Calculated properties

* SiGe [P3m1]: GW (G0W0@PBE) calculated E_gap 0.85 eV [lab value: Si0.5Ge0.5 (alloy, amorphous): optical gap 1.45 eV (film, hydrogenated a-Si,Ge:H, about 50 at.% Ge, glow discharge, Tauc plot)]